Simulation summary

1. MoW2 (#139): WC density of states within about 0.2 eV of the Fermi level 0.513 states/eV per atom, mean Fermi velocity 7.232 10⁵ m/s
2. ordered Sn0.25Si0.25Ge0.5 (#42): PBE+D3 density of states within about 0.2 eV of the Fermi level 0.047 states/eV per atom
3. Fe2Mn (#164): DFT-PBE density of states within about 0.2 eV of the Fermi level 1.200 states/eV per atom, mean Fermi velocity 2.800 10⁵ m/s, spin polarisation near the Fermi level 51.96 %, largest spin moment on one atom 2.099 μB
4. Ni3Cu3Al2 (R-3m): DFT-PBE density of states within about 0.2 eV of the Fermi level 0.522 states/eV per atom
5. TiPtSi2 (Pmn21): RPBE density of states within about 0.2 eV of the Fermi level 0.428 states/eV per atom
6. LuVS6 (Pm), sheet, 2 layers: vdW-DF-C09 density of states within about 0.2 eV of the Fermi level 0.291 states/eV per atom
7. CrMo2 (#139), (110) surface, 8.7 Å thick: DFT-r2SCAN (remark: doubtful) density of states within about 0.2 eV of the Fermi level 0.964 states/eV per atom
8. Al3CoCu (#156): DFT-PBEsol density of states within about 0.2 eV of the Fermi level 0.275 states/eV per atom, shear modulus (Hill average) 86.03 GPa, Young's modulus (Hill average) 211.6 GPa, elastic constant C11 239.4 GPa, elastic constant C12 81.82 GPa, elastic constant C13 61.60 GPa